Computed values

compound  system  method  remark  molecular adsorption energy (negative if bound) [eV]
a-SiO2 (4.1 OH/nm²)  tetrakis(dimethylamido)hafnium adsorbed on a full inhibitor layer of benzotriazole (bound by benzotriazole + OH* → C6H4N3* + H2O; 2.1 per nm²), in-plane cell area 1.45 nm²  ωB97M-V//r2SCAN+rVV10  not checked against measurements; one patch of a glass that a learned potential made; the slab has a lower form  -1.01